First-principles data

Crystal & Symmetry & Case & Functional & Remark & ΔH$_{f}$ [eV atom⁻¹] \\
\hline
tetragonal NiAu$_{7}$ & I4/mmm, #139 & - & PBEsol & - & 0.05 \\
trigonal NiCuAl$_{4}$ & P3m1, #156 & - & MS-B86bl & - & -0.19 \\
SrPdPO6 & P312 & - & PBEsol & - & -1.72 \\
hexagonal NbAlCo & P6$_{3}$/mmc, #194 & - & PBEsol & - & -0.34 \\
tetragonal Fe$_{4}$Co$_{3}$Pt & I4/mmm, #139 & - & r2SCAN & doubtful: it includes the strain energy of another functional's geometry & -0.16 \\
monoclinic AsSeF & P2$_{1}$, #4 & - & LDA & - & -0.94 \\
monoclinic Ba$_{3}$Zn$_{4}$Ge$_{2}$ & C2/m, #12 & - & LDA & doubtful: it includes the strain energy of another functional's geometry & -0.32 \\
Co4AgTi5 & P4/mmm & - & rev-vdW-DF2 & doubtful: it includes the strain energy of another functional's geometry & -0.32 \\
tetragonal LiBGeS$_{4}$ & I-4, #82 & - & MS0 & - & -0.72 \\
hexagonal YSiGe & P6/mmm, #191 & - & PET-OMat-S (machine-learned potential) & - & -0.50 \\
Sr2SiS4 & Ama2 & - & SevenNet-0 (machine-learned potential) & - & -1.57 \\
monoclinic ZrIr$_{3}$Ge$_{2}$Si$_{2}$ & Pm, #6 & - & r2SCAN & - & -0.45 \\
monoclinic Nb$_{2}$Sn$_{3}$Se$_{10}$ & C2/m, #12 & - & r2SCAN & doubtful: it includes the strain energy of another functional's geometry & -0.60 \\
orthorhombic Ga$_{4}$AlAsP$_{4}$ & Imm2, #44 & - & PBEsol & - & -0.41 \\
monoclinic Ag$_{7}$AuGa$_{2}$Sb & Cm, #8 & - & HSE06 & doubtful: it includes the strain energy of another functional's geometry & -0.02 \\
monoclinic WV$_{2}$O$_{6}$ & C2, #5 & ferromagnetic order & HSE06 & doubtful: it includes the strain energy of another functional's geometry & -2.29 \\
Pb3In4O9 & R32 & - & LAK & doubtful: it includes the strain energy of another functional's geometry & -1.63 \\
cubic W$_{3}$Sn & Pm-3n, #223 & - & r2SCAN+rVV10 & - & 0.36 \\
tetragonal Sr$_{2}$CoPd$_{3}$Ga$_{4}$ & P-4m2, #115 & - & LDA & doubtful: it includes the strain energy of another functional's geometry & -0.61 \\
Ge2Se3 & C2/c & - & optB88-vdW & doubtful: it includes the strain energy of another functional's geometry & -0.10 \\
Ga3B2P2Sb3 & I-4m2 & - & HSE06 & doubtful: it includes the strain energy of another functional's geometry & 0.09 \\
monoclinic Li$_{2}$CuSbS$_{4}$ & Pc, #7 & - & PBEsol & - & -0.66 \\
antiperovskite Yb$_{3}$AlC & - & - & r2SCAN & - & 0.01 \\
TiAg2Al5 & I4/mmm & - & MACE-MPA-0 (machine-learned potential) & - & -0.23 \\